V5B6 (Cmmm) by r2SCAN → line resistivity at 8 nm linewidth and 300 K (square cross-section, r2SCAN with any spin-orbit coupling correction) 21.4 μΩ·cm, Drude relaxation time at 300 K (r2SCAN, with any spin-orbit correction) 22.0 fs, ρ_ph(77 K) from Ziman's formula (r2SCAN, with any SOC correction) 0.45 μΩ·cm, plasma frequency (r2SCAN, with any SOC correction) 4.20 eV, d ln ρ_e-ph/dT at T = 300 K (r2SCAN, SOC-corrected where applicable) 0.493 % per K, ratio of the largest to the smallest principal resistivity 1.47
La3YO6 (R-3) by r2SCAN → lattice contribution to the thermal conductivity at 300 K, maximized over direction (Boltzmann equation, r2SCAN functional) 7.62 W/mK
CuBeGaSe3 (Cm) by r2SCAN → total magnetic moment per atom 0.00 μB/atom
UN2 (Fm-3m) by r2SCAN → E_f -1.56 eV atom⁻¹
Te2O5 (P2_1) by HSE06 → frequency of the highest optical mode at Γ calculated with the HSE06 hybrid functional, neglecting LO–TO splitting 853 cm^-1, band strength A of the most intense infrared absorption with the HSE06 hybrid functional 1184 km/mol per formula unit, volume-normalized sum of all IR mode intensities calculated with HSE06 68.38 km/mol per Å³, fraction of the total IR intensity in the strongest line (HSE06) 17 %, frequency ω of the mode with the highest IR intensity at the HSE06 level 682 cm^-1
MnVO4 (Imma), temperature: 300 by HSE06 → proportion of heat-carrying phonon scattering due to 4-phonon interactions at 300 K (Peierls-Boltzmann equation, HSE06 hybrid functional) 21.0 %, phonon mean free path at 50% cumulative lattice thermal conductivity at 300 K (BTE, HSE06) 17.4 nm
Ag2InGaTe4 (I-4), temperature: 300 by PBEsol → largest eigenvalue of the κ_l tensor at 300 K (Peierls–Boltzmann equation, DFT-PBEsol) 2.23 W/mK, average κ_L at 300 K without isotope scattering (PBEsol, phonon BTE) 2.24 W/mK, τ_4ph⁻¹/τ_tot⁻¹ of heat-carrying modes (300 K, BTE, PBEsol) 25.2 %, Λ_50 (PBEsol phonon BTE, 300 K) 118.7 nm, κ_L along a at 300 K (PBEsol, phonon BTE) 2.23 W/mK, PBEsol phonon thermal conductivity in the b direction at 300 K from Boltzmann transport theory 2.23 W/mK
dmitryivanovite (CaAl2O4), temperature: 300 by Boltzmann equation in r2SCAN → κ_lat along the lowest-conductivity axis (T = 300 K, r²SCAN) 2.55 W/mK, r2SCAN anisotropy ratio (max/min) of the lattice thermal conductivity κ_L at 300 K 1.15, mean fractional phonon linewidth ⟨Γ/ω⟩ at T = 300 K from r²SCAN 2.1 %, wave-like tunneling fraction of the lattice thermal conductivity at 300 K from the Boltzmann transport equation with r2SCAN 30.75 %